## monolayer h-BN in contact with Zn (0001)
r2SCAN+rVV10 with HSE06 band edges results
n-type Schottky barrier height: 2.778 eV
p-type Schottky barrier height: 2.843 eV

## MoNi3/6H-SiC (0001) Schottky junction
r2SCAN with HSE06 band edges results
remark: this method failed its lab check
n-type Schottky barrier height: 1.22 eV
p-type Schottky barrier height: 1.69 eV

## Hf5Si3/InAs (100) Schottky junction
r2SCAN with HSE06 band edges results
remark: this method failed its lab check
n-type Schottky barrier height: -0.27 eV
p-type Schottky barrier height: 0.52 eV

## WB2/AlGaN2 (0001) Schottky junction
r2SCAN with HSE06 band edges results
remark: this method failed its lab check
n-type Schottky barrier height: 2.21 eV
p-type Schottky barrier height: 1.97 eV

## NiSi2/O-terminated diamond (100) Schottky junction
r2SCAN with HSE06 band edges results
remark: this method failed its lab check
n-type Schottky barrier height: 3.09 eV
p-type Schottky barrier height: 2.21 eV

## R-3m Y2C (10-14)/Pnma CaTiO3 (001) interface
r2SCAN+rVV10 with HSE06 band edges results
remark: this method failed a lab check: a barrier's change between two metals on one substrate
n-type Schottky barrier height: 0.18 eV
p-type Schottky barrier height: 3.75 eV

## TaB/diamond (110) Schottky junction
r2SCAN with HSE06 band edges results
remark: this method failed its lab check
n-type Schottky barrier height: 4.36 eV
p-type Schottky barrier height: 0.94 eV

## IrGa on AlN(000-1)
r2SCAN with HSE06 band edges results
remark: this method failed its lab check
n-type Schottky barrier height: 2.87 eV
p-type Schottky barrier height: 2.73 eV